Calculated properties

transition-state theory on r²SCAN+rVV10 (no better than guessing on published processes) run on clean TiN(100) slab versus an a-Si3N4 slab with mixed termination (4.3 NH2 + 4.3 NH per nm²), initial uptake of (1-ethyl-1,4-cyclohexadiene)(ethylbenzene)ruthenium after the inhibitor bis(dimethylamino)dimethylsilane (100 Pa; a full layer wherever it stays), p_precursor = 10 Pa (remark: this method missed its lab check on sticking probabilities; first steps on ideal surfaces, not a film's selectivity; one patch of a glass that a learned potential made; the limits are for a further step that takes 1 s or no time; the slab has a lower form; this approach missed its lab check on selectivity; uptake on Si3N4 is rough; uptake on TiN(100) is rough) finished: lower limit of log10 of the uptake rate on TiN(100) over that on Si3N4 (150 °C) = -12.8, upper limit of log10 of the uptake rate on TiN(100) over that on Si3N4 (150 °C) = -10.5
HSE06 ΔSCF on r²SCAN+rVV10 geometries run on SiO2 (amorphous, 4.1 surface OH per nm²), surface O atom (bonded to H and Si, and to Mg of the adsorbate; 0.4 Å below the adsorbate-free surface's top heavy atom) beside the adsorbed product of the step O-H* + O-Mg(C5H5)* → (O)2Mg* + CpH (earlier: MgCp2 binds at O-H and loses Cp as CpH), surface coverage 0.69 nm⁻² (remark: its lab check passed, but had no case like this; one small patch, and a learned potential made the glass; the surface is metastable, as it has a lower form; the product may have lower forms) finished: core-level O 1s binding energy (from the vacuum level of the adsorbate-free surface, calibrated to one measured line) = 540.54 eV, core-level O 1s binding-energy shift (relative to the substrate's own line) = 2.37 eV
r²SCAN run on β-Ga2O3 (C2/m), N on O's site next to interstitial H, charge 0, on the O site with 3 Ga at 1.84 to 1.94 Å finished: Bader charge of Ga (mean over 2 atoms 2.0 Å from the defect's centre) = 1.84 e, Bader charge of Ga (one atom 2.1 Å from the defect's centre) = 1.94 e, Bader charge of O (one atom 2.2 Å from the defect's centre) = -1.30 e, Bader charge of O (mean over 4 atoms 2.7 Å from the defect's centre) = -1.31 e, Bader charge of Ga (mean over 2 atoms 2.9 Å from the defect's centre) = 1.90 e, Bader charge of Ga (one atom 3.0 Å from the defect's centre) = 1.99 e
RPBE//r²SCAN+rVV10 run on Si0.5Ge0.5(100)-(2×1) surface, each dimer atom capped by one F, etch step (*Si)SiF3 + F(g) → *Si• + SiF4(g) (F• breaking the last Si-Si back bond; once the site has reacted with 2 F2), Si site with initial bonds d(Si–F) = 1.56, 1.59 and 1.60 Å, d(Si–Si) = 2.34 Å, A_cell = 1.22 nm² (remark: r2SCAN+rVV10 missed its lab check on barriers; its electronic state is in doubt; no saddle was found; one random arrangement of the alloy; semilocal DFT tends to lower or remove radicals' barriers) finished: overall barrier (largest rise from any state to a later one, desorption included) = 0.00 eV
r²SCAN+rVV10 run on Y-substituted polar orthorhombic HfO2 with Y on 6.25% of cation sites and 1.56% of the O sites vacant to compensate it, single-domain (111) epitaxial film at +1% in-plane biaxial strain, single Hf30Y2O63 SQS, 1 ∥ long axis, 3 ∥ polarization defined relative to the fluorite phase finished: clamped-ion piezoelectric constant e33 = 0.57 C/m², internal-strain part of the piezoelectric constant e33 = -1.81 C/m², clamped-ion elastic constant C33 = 433 GPa
r²SCAN+rVV10 run on β-Si3N4(0001) covered with NH2 (6.0 nm⁻²) and NH (6.0 nm⁻²), band of the N-H stretch of hydrogen-bonded NH2 bonded to Si (one mode per cell) at the reacting site after the step N-H* + Hf(NMe2)4 → N-Hf(NMe2)3* + HNMe2, 1.5 nm² surface cell (remark: not checked against measurements; the product may have lower forms) finished: infrared intensity (per cell, field normal to the surface) = 73 km/mol
LAK on r²SCAN geometries run on amorphous In-Ga-Zn oxide (In:Ga:Zn = 3:1:2), In atom (bonded to 5 O at 2.08 to 2.16 Å), defect-free, quenched sample 7 (remark: such values missed their lab check, which had only other elements; a learned potential made the glass) finished: quadrupole coupling C_Q of ¹¹⁵In = 203 MHz
RPBE//rev-vdW-DF2 run on the reaction O2* → 2 O* on Ru(0001) precovered with 2.0 tmm per nm², 1.02 nm² cell, tmm: trimethylenemethane (remark: no saddle, as the path falls straight to the products; the top lies below the separated reactants or products) finished: energy of the proposed path's top above the separately adsorbed products = 3.31 eV